{"formula": "Rb2LiDyBr6", "sg": "Fm-3m, #225", "xc": "r2SCAN+rVV10", "shear modulus [GPa]": 12.4, "Young's modulus of elasticity [GPa]": 31.4, "Poisson's ratio": 0.27, "crystal density [g/cm3]": 4.27, "bulk modulus [GPa]": 22.8, "universal anisotropy index A^U": 0.02}
{"formula": "Ru7IrO16", "sg": "Immm", "xc": "r²SCAN", "shear modulus [GPa]": 108, "Young's modulus of elasticity [GPa]": 286, "Poisson's ratio": 0.32, "crystal density [g/cm3]": 7.62, "bulk modulus [GPa]": 261, "universal anisotropy index A^U": 3.0}
{"formula": "SrPdSn2Ge", "sg": "I4mm, #107", "xc": "r²SCAN", "shear modulus [GPa]": 27.3, "Young's modulus of elasticity [GPa]": 72.3, "Poisson's ratio": 0.32, "crystal density [g/cm3]": 6.90, "bulk modulus [GPa]": 68.3, "universal anisotropy index A^U": 0.07}
{"formula": "TbCd2", "sg": "P6/mmm, #191", "xc": "r²SCAN", "shear modulus [GPa]": 35.1, "Young's modulus of elasticity [GPa]": 88.5, "Poisson's ratio": 0.26, "crystal density [g/cm3]": 8.76, "bulk modulus [GPa]": 59.4, "universal anisotropy index A^U": 0.44}
{"formula": "CaMg5In6", "sg": "Immm, #71", "xc": "r²SCAN", "shear modulus [GPa]": 20.1, "Young's modulus of elasticity [GPa]": 52.4, "Poisson's ratio": 0.30, "crystal density [g/cm3]": 4.99, "bulk modulus [GPa]": 44.5, "universal anisotropy index A^U": 0.17}
{"formula": "Zr3CoAl3Sn2", "sg": "P-62m, #189", "xc": "r²SCAN", "shear modulus [GPa]": 63.6, "Young's modulus of elasticity [GPa]": 160, "Poisson's ratio": 0.26, "crystal density [g/cm3]": 6.34, "bulk modulus [GPa]": 111, "universal anisotropy index A^U": 0.45}
{"formula": "IrGaSn", "sg": "I4/mmm", "xc": "r²SCAN", "shear modulus [GPa]": 47.3, "Young's modulus of elasticity [GPa]": 127, "Poisson's ratio": 0.34, "crystal density [g/cm3]": 10.9, "bulk modulus [GPa]": 135, "universal anisotropy index A^U": 0.46}
{"formula": "Ca4GeP", "sg": "P4/mmm, #123", "xc": "r²SCAN", "shear modulus [GPa]": 27.6, "Young's modulus of elasticity [GPa]": 68.2, "Poisson's ratio": 0.24, "crystal density [g/cm3]": 2.57, "bulk modulus [GPa]": 43.2, "universal anisotropy index A^U": 0.70}
{"formula": "Hf3Ni4Ge4", "sg": "Immm", "xc": "r²SCAN", "shear modulus [GPa]": 96.9, "Young's modulus of elasticity [GPa]": 245, "Poisson's ratio": 0.26, "crystal density [g/cm3]": 10.9, "bulk modulus [GPa]": 173, "universal anisotropy index A^U": 0.10}
{"formula": "TiPt2Zn3", "sg": "C2/m, #12", "xc": "r²SCAN", "shear modulus [GPa]": 60.0, "Young's modulus of elasticity [GPa]": 161, "Poisson's ratio": 0.34, "crystal density [g/cm3]": 12.1, "bulk modulus [GPa]": 165, "universal anisotropy index A^U": 0.65}
{"formula": "TbCd3", "sg": "Cmcm, #63", "xc": "r²SCAN", "shear modulus [GPa]": 24.3, "Young's modulus of elasticity [GPa]": 64.8, "Poisson's ratio": 0.33, "crystal density [g/cm3]": 8.84, "bulk modulus [GPa]": 62.9, "universal anisotropy index A^U": 2.3}
{"formula": "ZrPdCu", "sg": "I4mm, #107", "xc": "r²SCAN", "shear modulus [GPa]": 54.1, "Young's modulus of elasticity [GPa]": 145, "Poisson's ratio": 0.34, "crystal density [g/cm3]": 8.87, "bulk modulus [GPa]": 152, "universal anisotropy index A^U": 1.5}